Simulation summary

Nd2Zr2O7 (space group Fd-3m) was studied in r²SCAN, where its one-dimensional rms displacement of Nd atoms at 298 K equals 0.088 Å, its one-dimensional rms displacement of Zr atoms at 298 K equals 0.061 Å and its one-dimensional rms displacement of O atoms at 298 K equals 0.081 Å.

Free carriers (electrons) in stillwellite-type CaBPO5 was studied in r2SCAN + spin-orbit coupling, where its peak thermoelectric power factor per relaxation time at 300 K equals 3.0 ×10¹⁰ W/(m K² s), its peak thermoelectric power factor per relaxation time at 600 K equals 8.2 ×10¹⁰ W/(m K² s) and its peak thermoelectric power factor per relaxation time at 900 K equals 14 ×10¹⁰ W/(m K² s).

Within r2SCAN+rVV10, Cs2Pd3Te4 (space group Fmmm) is found to have an upper limit of the phonon spectrum of 213 cm⁻¹, an average phonon frequency ⟨ω⟩ of 104 cm⁻¹, a Debye temperature from the mean phonon frequency of 199 K, a largest gap in the phonon spectrum of 25 cm⁻¹, a zero-point energy correction of 19.3 meV atom⁻¹ and a heat capacity per unit mass at constant volume and 298 K of 0.199 J/g·K.

Within HSE, AgC12N2H8Cl (space group C2) is found to have a high-frequency relative permittivity of 3.39, a refr. index of 1.84, a birefringence Δn of 0.501, a R (below Eg) of 0.088 and an αe of 26.5 Å³ per formula unit.

Within r²SCAN, Bi2CaO4 (space group C2/c) is found to have a static relative permittivity of 15.9.

Holes in K2PdF4 (space group C2/m) was studied in r2SCAN + spin-orbit coupling (remark: The holes are so heavy that they may hop rather than move in bands, which the calculation assumes), where its Seebeck coefficient α for a doping density of 1e+18/cm³ at 300 K equals 816 uV/K, its Seebeck coefficient α for a doping density of 1e+19/cm³ at 300 K equals 618 uV/K, its Seebeck coefficient α for a doping density of 1e+20/cm³ at 300 K equals 419 uV/K and its Seebeck coefficient α for a doping density of 1e+21/cm³ at 300 K equals 222 uV/K.

Within r²SCAN, Ca2AsPO7 (space group Cm) is found to have an electron Fröhlich coupling constant of 2.78, a conduction-band polaron binding energy of 177 meV, an electron-polaron mass m_pol of 1.0 mₑ, a Fröhlich electron-phonon coupling parameter for holes of 7.49 and a mean energy of the longitudinal polar phonons of 61 meV.

MnF4 (space group P2_1/c) (evaluated at temperature T = 300 K) was studied in r2SCAN+U+rVV10, where its upper cut-off frequency enclosing 50% of the integrated spectral thermal conductivity κ(ω) equals 50 cm⁻¹ and its upper cut-off frequency enclosing 90% of the integrated spectral thermal conductivity κ(ω) equals 261 cm⁻¹.

MnHfO3 (space group R-3) (at 600 K) was studied in r2SCAN+U, where its median phonon mean free path for heat conduction equals 26 nm, its median phonon group velocity (heat-carrying modes) equals 2.7 km/s and its median τ of heat-carrying phonons equals 7.2 ps.

Heusler Co2TiSn (space group Fm-3m) was studied in r²SCAN, where its mean onsite force constant of the cobalt atoms equals 133 N/m, its mean onsite force constant of the titanium atoms equals 161 N/m and its mean onsite force constant of the tin atoms equals 210 N/m.

Within r2SCAN + spin-orbit coupling, electrons in Ba2BiSbO6 (space group C2/m) is found to have a Seebeck coefficient α for a doping density of 1e+18/cm³ at 600 K of -570 uV/K, a Seebeck coefficient α for a doping density of 1e+19/cm³ at 600 K of -374 uV/K, a Seebeck coefficient α for a doping density of 1e+20/cm³ at 600 K of -199 uV/K and a Seebeck coefficient α for a doping density of 1e+21/cm³ at 600 K of -76 uV/K.

La5InAl5 (space group P-6m2) was studied in r²SCAN, where its Tc (μ* = 0.10) equals 1.3 K and its Tc (μ* = 0.16) equals 0.38 K.

SnAl4S7 (space group Pc) was studied in r²SCAN, where its calculated minimum direct band gap with spin-orbit coupling equals 3.40 eV.

Within r2SCAN+rVV10, TiZrS4 (space group C2/m) is found to have an upper limit of the phonon spectrum of 376 cm⁻¹, a highest LO phonon frequency at Γ of 371 cm⁻¹, an average phonon frequency ⟨ω⟩ of 223 cm⁻¹, a Debye temperature from the mean phonon frequency of 428 K, a largest gap in the phonon spectrum of 0 cm⁻¹ and a zero-point energy correction of 41.5 meV atom⁻¹.

Hole-type charge carriers in BiMgSrF (space group P4/nmm) was studied in HSE06 + spin-orbit coupling, where its Seebeck coefficient α for a doping density of 1e+18/cm³ at 300 K equals 442 uV/K, its Seebeck coefficient α for a doping density of 1e+19/cm³ at 300 K equals 245 uV/K, its Seebeck coefficient α for a doping density of 1e+20/cm³ at 300 K equals 68 uV/K and its Seebeck coefficient α for a doping density of 1e+21/cm³ at 300 K equals 51 uV/K.

CaPF7 (space group P-1) was studied in r²SCAN, where its high-frequency relative permittivity equals 2.02, its vibrational part of the static dielectric constant equals 3.74, its refr. index equals 1.42, its birefringence Δn equals 0.017, its R (below Eg) equals 0.030 and its αe equals 6.41 Å³ per formula unit.

GaZn2O2N (space group Cmc2_1) (evaluated at temperature T = 300 K) was studied in r²SCAN, where its wavenumber below which modes carry 50% of the heat in a polycrystal with 100 nm grains equals 98 cm⁻¹ and its wavenumber below which modes carry 90% of the heat in a polycrystal with 100 nm grains equals 191 cm⁻¹.

Y2NiCoO6 (space group P21/c) was studied in r2SCAN+U, where its mean onsite force constant of the yttrium atoms equals 211 N/m, its mean onsite force constant of the nickel atoms equals 239 N/m, its mean onsite force constant of the cobalt atoms equals 476 N/m and its mean onsite force constant of the oxygen atoms equals 187 N/m.

Within r²SCAN, UO2Cl2 (space group Pnma) is found to have an rms displacement of U along the a axis at 298 K of 0.109 Å, a U rms displacement from equilibrium along b, ⟨u_b²⟩^(1/2), at 298 K of 0.086 Å, a √⟨u_c²⟩ of U at 298 K of 0.097 Å, an rms displacement of O along the a axis at 298 K of 0.139 Å, an O rms displacement from equilibrium along b, ⟨u_b²⟩^(1/2), at 298 K of 0.139 Å and a √⟨u_c²⟩ of O at 298 K of 0.135 Å.

MoMnLaCaO6 (space group Pc) was studied in r2SCAN+U, where its rms displacement of Ca along the a axis at 298 K equals 0.090 Å, its Ca rms displacement from equilibrium along b, ⟨u_b²⟩^(1/2), at 298 K equals 0.085 Å, its √⟨u_c²⟩ of Ca at 298 K equals 0.098 Å, its rms displacement of La along the a axis at 298 K equals 0.084 Å, its La rms displacement from equilibrium along b, ⟨u_b²⟩^(1/2), at 298 K equals 0.080 Å and its √⟨u_c²⟩ of La at 298 K equals 0.082 Å.

Within r²SCAN, SnGeO3 (space group C2/c) (at 300 K) is found to have a lattice thermal conductivity (κl) along [100] of 3.2 W m-1 K-1, a κ_lat (b axis) of 2.1 W m-1 K-1 and a phonon thermal conductivity parallel to c of 3.2 W m-1 K-1.

MnZnTe2 (space group P-4m2) was studied in r2SCAN+rVV10, where its total magnetic moment per atom equals 0.00 μ_B/atom.

FeCaOSe (space group Pnma) (evaluated at temperature T = 300 K) was studied in r²SCAN, where its wavenumber below which modes carry 50% of the heat in a polycrystal with 100 nm grains equals 63 cm⁻¹ and its wavenumber below which modes carry 90% of the heat in a polycrystal with 100 nm grains equals 162 cm⁻¹.

Within r²SCAN, TaGaBa4O8 (space group Cmmm) (evaluated at temperature T = 300 K) is found to have a lattice thermal conductivity κL of 4.4 W m-1 K-1, a κL (isotopically pure) of 4.4 W m-1 K-1, a lattice thermal conductivity including grain-boundary scattering (100 nm grains) of 3.1 W m-1 K-1, a phonon thermal diffusivity of 2.0 mm²/s, a CV of 2.23 MJ/(m³ K) and a heat-capacity-weighted anharmonic phonon linewidth as a percentage of frequency of 2.5.

Sn2O5S (space group P-42_1c) was studied in r²SCAN, where its vibrational free energy at 50 K equals 74 meV atom⁻¹, its vibrational free energy at 100 K equals 71 meV atom⁻¹, its vibrational free energy at 200 K equals 57 meV atom⁻¹, its vibrational free energy at 298 K equals 35 meV atom⁻¹, its vibrational free energy at 600 K equals -65 meV atom⁻¹ and its vibrational free energy at 1000 K equals -251 meV atom⁻¹.

Y3N2 (space group R-3m) was studied in r2SCAN+rVV10 (remark: In frozen waves, with the same functional and other k-points, the mode nearest to the one at 250 cm⁻¹ lies at 194, so that frequency is doubtful; In frozen waves, with the same functional and other k-points, the mode nearest to the one at 344 cm⁻¹ lies at 377, so that frequency is doubtful), where its percent a-axis strain at 1% volumetric strain equals 0.29 and its % change in c per 1% change in cell volume equals 0.42.

Within r²SCAN, In3Co (space group P4_2/mnm) (evaluated at temperature T = 300 K) is found to have a third-order anharmonic force in classically sampled thermal configurations as a percent of the harmonic force of 19, a 100 × τ_4ph⁻¹/τ_total⁻¹ for heat-carrying modes of 11 and a percentage of lattice thermal conductivity from wave-like tunnelling of 11.

Within r2SCAN + spin-orbit coupling, hole-type charge carriers in La2B4O9 (space group P-1) (remark: The holes are so heavy that they may hop rather than move in bands, which the calculation assumes) is found to have a Seebeck coefficient α for a doping density of 1e+18/cm³ at 300 K of 738 uV/K, a Seebeck coefficient α for a doping density of 1e+19/cm³ at 300 K of 540 uV/K, a Seebeck coefficient α for a doping density of 1e+20/cm³ at 300 K of 341 uV/K and a Seebeck coefficient α for a doping density of 1e+21/cm³ at 300 K of 136 uV/K.

Within r2SCAN+rVV10, SmRbTe2 (space group R-3m) (remark: 4f levels left out) is found to have a calculated electronic band gap of 1.53 eV.

Within r²SCAN, FeNaAs (space group P4/nmm) (evaluated at temperature T = 300 K) is found to have a third-order anharmonic force in classically sampled thermal configurations as a percent of the harmonic force of 22, a 100 × τ_4ph⁻¹/τ_total⁻¹ for heat-carrying modes of 16 and a percentage of lattice thermal conductivity from wave-like tunnelling of 2.

GaAgSeS (space group I2_12_12_1) was studied in r²SCAN, where its refractive index na (E ∥ a) equals 2.629, its index of refraction for b-polarized light equals 2.662 and its refractive index for polarisation parallel to the c-axis equals 2.608.

SnMgK2Te4 (space group I-42m) (evaluated at temperature T = 300 K) was studied in r2SCAN+rVV10, where its upper cut-off frequency enclosing 50% of the integrated spectral thermal conductivity κ(ω) equals 31 cm⁻¹ and its upper cut-off frequency enclosing 90% of the integrated spectral thermal conductivity κ(ω) equals 81 cm⁻¹.